Calculated properties

harmonic transition-state theory on optB88-vdW//rev-vdW-DF2 gives MoO<sub>2</sub>F<sub>2</sub>_ads + AlH<sub>2</sub>_ads → AlH<sub>2</sub>F_ads + MoO<sub>2</sub>F_ads over Mo(110) (remark: the same calculation in rev-vdW-DF2 missed its lab check on barriers; a lower path, on which other bonds change too, may exist) a log10 of the forward rate constant in site⁻¹ s⁻¹ at 200 °C and unit coverages of 7.3, a log10 of the forward rate constant in site⁻¹ s⁻¹ at 300 °C and unit coverages of 8.1, a log10 of the forward rate constant in site⁻¹ s⁻¹ at 400 °C and unit coverages of 8.8 and a lg(k<sub>rev</sub>/s⁻¹) at 300 °C, site-normalised, unit coverages of -1.3.